{"compound": "hafnium tritelluride", "space_group": "P21/m, #11", "method": "optB86b-vdW", "density [g/cm³]": 8.10, "energy above competing phases [meV/atom]": -8, "states at Fermi level [per eV per atom]": 0.34}
{"compound": "CsCl-type MgRh", "space_group": "Pm-3m, #221", "method": "r2SCAN+rVV10", "shear modulus [GPa]": 68, "Young's modulus [GPa]": 175}